First-principles data

Calculations on cobalt disilicide (CoSi2) (space group Fm-3m) (C1 (fluorite) structure, fully relaxed tensile deformation in the [111] direction) with r2SCAN meta-GGA (remark: the structure may change to another form before the highest stress) yield a separation of the neighboring silicon atoms pulled apart most under tensile loading to 22.5% strain of 3.095 Å.
With r2SCAN meta-GGA, we obtain for silicon (Si) (space group Fd-3m) (under uniaxial tension along [110], all other stress components relaxed) a separation of the neighboring silicon atoms pulled apart most under tensile loading to 12.5% strain of 2.481 Å, a separation of the neighboring silicon atoms pulled apart most under tensile loading to 15% strain of 2.506 Å, a separation of the neighboring silicon atoms pulled apart most under tensile loading to 17.5% strain of 2.532 Å, a separation of the neighboring silicon atoms pulled apart most under tensile loading to 20% strain of 2.558 Å, a separation of the neighboring silicon atoms pulled apart most under tensile loading to 22.5% strain of 2.582 Å and a separation of the neighboring silicon atoms pulled apart most under tensile loading to 25% strain of 2.604 Å.